Computed values

According to RPBE on rescaled r2SCAN geometries, the substitutional-interstitial Si-C pair (Si on the Mo site) in Mo (Im-3m, no. 229) (supercell with 108 lattice sites) (remark: not checked against measurements; the interaction reaches far, so further shells and periodic images may matter) has an E_b of the most stable configuration found (E_b > 0 for attraction) of 0.575 eV.